We ran HSE06 on monoclinic ScGa2RhO6 in #11 (carriers: electrons) and found that its me* (HSE06, lightest direction) is 0.77 m₀, its assured electron density-of-states effective mass (HSE06) is 3.23 m₀, its HSE06 Fermi surface complexity factor for electrons is 3.9, its assured electron complexity factor (HSE06) is 3.9, its HSE06 minimum direct CB1–CB2 splitting near the CBM is 0.19 eV and its HSE06 minimum same-k energy spacing from the lowest conduction band to the next near the conduction band minimum (up to 5 eV) is 0.19 eV. When orthorhombic LuAlTe3 in #36 (carriers: electrons) is calculated with HSE06, the me* (HSE06, lightest direction) is 0.17 m₀, the largest principal electron effective mass (HSE06) is 28.3 m₀, the assured electron density-of-states effective mass (HSE06) is 0.97 m₀, the HSE06 Fermi surface complexity factor for electrons is 3.5, the assured electron complexity factor (HSE06) is 3.5 and the HSE06 minimum direct CB1–CB2 splitting near the CBM is 0.29 eV.